{"compound": "trigonal RbInAsH", "space_group": "No. 156", "method": "PET-OMat-S (machine-learned potential)", "minimum optical phonon frequency ω_min at the Γ point (imaginary modes negative) [cm^-1]": 64.23}
{"compound": "tetragonal YRhPb", "space_group": "No. 129", "method": "r2SCAN+SOC", "average DOS within approximately ±0.4 eV of the Fermi level [states/eV per atom]": 0.634}